CoZnMg30O32 (space group P4/mmm, No. 123); r2SCAN+U; magnitude of CQ(Co) 108 MHz; position of the highest-frequency peak in the cobalt NQR spectrum 23.2 MHz
alpha-MoO3 (space group Pnma, No. 62); r2SCAN+rVV10; rate of change of the band gap with pressure -15.5 meV/GPa; calculated band gap volume deformation potential 0.64 eV; calculated direct band gap deformation potential ∂Eg,dir/∂ln V 1.39 eV; bulk modulus 41.4 GPa
NH4B6PO10(OH)4·H2O (space group P-1, No. 2); r2SCAN+rVV10; avg. Bader charge (N) -1.18 e; avg. Bader charge (H) 0.59 e; avg. Bader charge (B) 2.44 e; avg. Bader charge (P) 3.92 e; avg. Bader charge (O) -1.55 e
CuGeSiP3 (space group Cm, No. 8); r2SCAN; bulk modulus B 98 GPa
Sn5SrSe6 (space group C2/m, No. 12); r2SCAN+rVV10; avg. Bader charge (Sr) 1.48 e; avg. Bader charge (Sn) 0.92 e; avg. Bader charge (Se) -1.01 e
In2ZnTeSe3 (space group P1, No. 1); r2SCAN+rVV10; Vzz at the Zn nucleus 0.58 ×10²¹ V/m²; EFG asymmetry parameter η at the Zn site 0.67; magnitude of CQ(Zn) 1.72 MHz; position of the highest-frequency peak in the zinc NQR spectrum 0.480 MHz; Vzz at the Te nucleus -27.0 ×10²¹ V/m²; EFG asymmetry parameter η at the Te site 0.40
RuGdSr2O6 (space group C2/m, No. 12); r2SCAN; cell volume per atom 13.9 A^3/atom
Al12Pd6La (space group R-3m, No. 166); r2SCAN; bare conduction-electron plasma energy Ep 2.88 eV; minimum unscreened plasma energy over polarizations 2.81 eV; first (lowest) plasmon energy 16.08 eV; solar absorptivity of the opaque material 40 %; visible light transmittance of a 10 nm film 16 %; hyperbolic bandwidth 0.00 eV
ordered Sn0.5Ge0.5S (space group Pm, No. 6); r2SCAN+rVV10; density-of-states mass md* for holes 0.61 m_0; Nv at 300 K 1.2e+19 cm⁻³; splitting of the top two valence bands 1.38 eV
monoclinic WNb12O33; r2SCAN; number of electrons in occupied 4d states per Nb atom 2.5; barycentre of the filled part of the Nb 4d band referenced to the valence band edge Ev -3.65 eV; number of electrons in occupied 5d states per W atom 3.1; barycentre of the filled part of the W 5d band referenced to the valence band edge Ev -4.06 eV; number of electrons in occupied 2p states per O atom 4.8; barycentre of the filled part of the O 2p band referenced to the valence band edge Ev -2.36 eV
GaLu5S9 (space group P-1, No. 2); r2SCAN; enthalpy of formation -2.07 eV per atom
Zn2CuSc3 (space group Cmmm, No. 65); r2SCAN; number of electrons in occupied 3d states per Sc atom 2.1; scandium 3d band centre (filled states only, Fermi level at zero) -1.69 eV; number of electrons in occupied 3d states per Cu atom 9.7; copper 3d band centre (filled states only, Fermi level at zero) -3.29 eV; number of electrons in occupied 3d states per Zn atom 9.9; zinc 3d band centre (filled states only, Fermi level at zero) -7.28 eV